- low-density non-crystalline InGaZnO4 (mass density 4.75 g/cm³), O atom (bonded to 2 In and 1 Ga at 1.82 to 2.15 Å), non-defective cell, melt-quench realization 4: r2SCAN with semicore states (remark: such values missed their lab check; a learned potential made the glass) NQCC C_Q for ¹⁷O 4.94 MHz